amorphous SiO2 film surface carrying 4.1 fluorine atoms per nm², etch step (*O)SiF3 + CF3(g) → *OCF3 + SiF3(g) (CF3• breaking the last Si-O back bond, from the O side; once the site has reacted with 1 HF), at a site where one Si atom starts bonded to F at 1.56, F at 1.56, F at 1.57, O at 1.60 Å, 1.45 nm² cell
functional: transition-state theory on r2SCAN+rVV10
remark: this method missed its lab check on barriers; one patch of a glass that a learned potential made; one site of one small amorphous model; semilocal DFT tends to lower or remove radicals' barriers; the surface is metastable, as it has a lower form
log10 r (r in s⁻¹ per free site) from the gas phase at 1 Torr, 25 °C: -34.8
log10 r (r in s⁻¹ per free site) from the gas phase at 1 Torr, 250 °C: -19.2
log10 r (r in s⁻¹ per free site) from the gas phase at 1 Torr, 600 °C: -10.7
log10 of the rate constant (s⁻¹) from the adsorbed state at 25 °C: -27.5
log10 of the rate constant (s⁻¹) from the adsorbed state at 250 °C: -10.6